[r²SCAN+rVV10 on rescaled rev-vdW-DF2 geometries] substitutional Ni on one Sc site 4.8 Å below the Sc-terminated ScSi(010) surface, axes c < a < b (remark: the same calculation in rev-vdW-DF2 missed its lab check on pure metals): Ni-for-Sc replacement energy (reference states: ferromagnetic solid for Ni, elemental solid for Sc) = 2.56 eV
[transition-state theory on r²SCAN+rVV10] TiN(111), with a full layer of NH in the places of the next N, reaction N-TiBr3* + NH3 → N-TiBr2(NH2)* + HBr (co-reactant's ligand exchange; following N-H* + TiBr4 → N-TiBr3* + HBr; the grafted Ti is bonded to one N and two NH of the surface), 0.93 nm² cell (remark: this method missed its lab check on barriers; a higher saddle may lie on the way; a lower path may exist; the products lie above the transition state): common logarithm of the barrier-crossing frequency per free site, in s⁻¹, from the gas at 1 Torr and 100 °C = -10.1, common logarithm of the barrier-crossing frequency per free site, in s⁻¹, from the gas at 1 Torr and 200 °C = -7.4, common logarithm of the barrier-crossing frequency per free site, in s⁻¹, from the gas at 1 Torr and 300 °C = -5.6, common logarithm of the barrier-crossing frequency per free site, in s⁻¹, from the gas at 1 Torr and 400 °C = -4.3, common logarithm of the rate constant in s⁻¹ for the adsorbed reactant to cross the barrier at 100 °C = -8.8, common logarithm of the rate constant in s⁻¹ for the adsorbed reactant to cross the barrier at 200 °C = -4.4
[DD-PBE0 on HSE06 geometries] hafnon (hafnium silicate), Al_Si-La_Hf associate, charge -1, spin 1/2, about C1 symmetry, nucleus: Si with 4 O at 1.62 to 1.64 Å, 2.95 Å from the atom with the most spin: net unpaired spin inside the atomic Voronoi polyhedron = -0.002 electrons
[r²SCAN+rVV10] α-cristobalite SiO2(101) at a hydroxyl coverage of 4.9 nm⁻² (one OH per silanol Si), reaction O-Pd(acac)* + HCOOH → O-Pd(O2CH)* + Hacac (co-reactant's ligand exchange; following O-H* + Pd(acac)2 → O-Pd(acac)* + Hacac; the grafted Pd is bonded to one O and one OH of the surface), 1.63 nm² cell (remark: other bonds change too): ZPE correction to the reaction energy from separated reactants to separated products = 0.06 eV
[RPBE] PtAl2 (platinum dialuminide) [Fm-3m, no. 225], fluorite-type structure, in biaxial tension in (111), equal strains in the plane, free along its normal: in-plane Cauchy stress (σ_1 + σ_2)/2 under 0.8% biaxial strain = 1.44 GPa, in-plane Cauchy stress (σ_1 + σ_2)/2 under 2% biaxial strain = 3.46 GPa, in-plane Cauchy stress (σ_1 + σ_2)/2 under 4% biaxial strain = 6.89 GPa, in-plane Cauchy stress (σ_1 + σ_2)/2 under 6% biaxial strain = 10.1 GPa
[r²SCAN] Y_Ta substitutional defect in amorphous Ta4N, mean over sites (remark: not checked against measurements; a learned potential made the glass): substitution energy relative to bulk Y and bulk Ta = 1.34 eV
[r²SCAN] non-crystalline In-Zn oxide of metal composition In:Zn = 1:3, O atom (bonded to 1 In and 3 Zn; 3.20 Å from the defect) at an O vacancy holding two H (charge 0; as two H on metals; the missing O was bonded to 1 In and 3 Zn; nearest metals In at 2.0 Å, Zn at 2.1 Å, Zn at 2.1 Å, Zn at 2.3 Å and In at 3.3 Å) (remark: not checked against measurements; a learned potential made the glass; with the core hole its sign may differ): O 1s XPS binding energy shift (initial-state approximation) referenced to the mean of all O sites in the defect-free film = 0.07 eV, change in the atom's initial-state O 1s binding energy on introducing the defect = -0.02 eV
[r²SCAN] Ga2O3 with an amorphous structure, 15 non-hydroxyl O atoms (those within 4 Å of the defect) at interstitial H (charge -1; as a hydroxyl; nearest metals Ga at 2.4 Å, Ga at 2.6 Å, Ga at 3.0 Å, Ga at 3.4 Å and Ga at 3.4 Å) (remark: not checked against measurements; a learned potential made the glass; metals trap two of the electrons; includes a lasting rearrangement of the glass; without the cell's charged background, about 0.2 eV higher per unit of positive charge): mean initial-state ΔE_B(O 1s) relative to the same atoms with no defect = -0.01 eV
[HSE06-D3(BJ)//r²SCAN+rVV10] amorphous HfOF2 model, reaction Hf* + 4 F* + 4 HI(g) → Hf vacancy + HfI4(g) + 4 HF(g) at a top Hf atom (originally bonded to 6 F), 1.39 nm² cell (remark: r2SCAN+rVV10 missed its lab check on which materials etch; one site of one small amorphous model): energy change of the overall reaction per etched atom = 3.37 eV
[CCSD(T)//ωB97X-D3(BJ)] gaseous ScCl3(OMe2), name: trichloro(dimethyl ether)scandium (remark: not checked against measurements): IP_vert = 11.00 eV, adiabatic IE = 10.09 eV, EA_adiab = 0.39 eV, VDE of the anion = 1.21 eV
[r²SCAN] In2O3 with an amorphous structure, O atom (bonded to 3 In; 3.60 Å from the defect) at interstitial H (charge +1; as a hydroxyl; nearest metals In at 2.4 Å, In at 2.7 Å, In at 2.8 Å, In at 2.9 Å and In at 3.7 Å) (remark: such values missed their lab check; a learned potential made the glass): ¹⁷O quadrupolar coupling constant C_Q = 6.35 MHz, η_Q = 0.19
[r²SCAN+rVV10] (-111) surface of monoclinic ZrO2, hydroxylated with 4.5 bridging OH per nm², reaction O-Zr(OtBu)3* + H2O → O-Zr(OH)(OtBu)2* + tBuOH (co-reactant's ligand exchange; following O-H* + Zr(OtBu)4 → O-Zr(OtBu)3* + tBuOH; the grafted Zr is bonded to two O of the surface), 1.33 nm² cell: final length of the Zr-O bond formed in the reaction = 2.09 angstrom
[ωB97X-D3(BJ)] oxygen atom transfer between IrCl3 and N2O to give IrOCl3 and N2 in the gas phase: q_Hirshfeld(Ir) in the first reactant = 0.28 e, second reactant's reacting N–O bond length = 1.18 angstrom, Mayer bond index for the N-O bond that reacts in the second reactant = 1.74, N Hirshfeld charge (reaction site, second reactant) = 0.22 e
[r²SCAN] non-crystalline In-Ga oxide of metal composition In:Ga = 1:5, Ga atom (bonded to 5 O; 2.34 Å from the defect) at interstitial H (charge +1; as a hydroxyl; nearest metals Ga at 2.3 Å, Ga at 2.5 Å, Ga at 2.7 Å, In at 2.9 Å and In at 3.1 Å) (remark: such values missed their lab check; a learned potential made the glass): ⁷¹Ga C_Q = -11.6 MHz, η_Q = 0.85
[HISS] F interstitial in an amorphous In-Ga mixed oxide (In:Ga = 1:2 by moles of metal), at a site where it rests at charge -1 as a fluoride ion, with F bonded to Ga at 1.98 Å, In at 2.17 Å, In at 2.29 Å, Fermi level at the conduction band minimum, against ½F2 (remark: a learned potential made the glass; not checked against measurements; one site in one model; includes a lasting rearrangement of the glass): E_form, charge state -1 = -3.59 eV
[LDA] Sr,Nb co-doped antipolar orthorhombic Pbca HfO2 with 3.12% Sr and 6.25% Nb on the cation sites, stress-free, one quasi-random Hf29Nb2SrO64 cell (remark: not checked against measurements): energy relative to the polar o-phase (Pca2_1) = -19.1 meV per formula unit